Simulation summary

α′-Ag₃In, shear strain of +3.6% between the [110] and [001] directions / DFT (PBEsol) (remark: without LO-TO splitting) / highest zone-center phonon frequency 161 cm⁻¹
HfInZn (P4/nmm) / PET-MAD-S 1.6 (machine-learned potential) / formation energy -0.1 eV per atom